First-principles data

When tetragonal SrAu4In4 in P4/nbm is calculated with r2SCAN meta-GGA, the magnetic moment per atom is 0.00 Bohr magnetons per atom. When LaYPd6 in P63/mmc is calculated with r2SCAN meta-GGA, the magnetic moment per atom is 0.00 Bohr magnetons per atom. When orthorhombic Hg4SO4 in Cccm is calculated with r2SCAN meta-GGA, the magnetic moment per atom is 0.00 Bohr magnetons per atom. When tetragonal Li3PS4 in I4_1 is calculated with r2SCAN meta-GGA, the magnetic moment per atom is 0.00 Bohr magnetons per atom.